DFT results

monoclinic ZrO$_{2}$ [No. 14], Hf-C pair (HfZr–CO), charge -1, spin 1/2, on the O site with 4 Zr at a mean 2.21 Å, about C1 symmetry, nucleus: Hf with 6 O at 2.08 to 2.25 Å and 1 C at 2.23 Å, part of the defect, 2.23 Å from the atom with the most spin
functional: HSE
remark: this charge is never the stable one; the isotropic part lacks core polarization
A$_{iso}$(¹⁷⁷Hf): -19.2 MHz
¹⁷⁷Hf dipolar HFC A$_{dip}$ (A∥ = A$_{iso}$ + 2A_dip): -0.64 MHz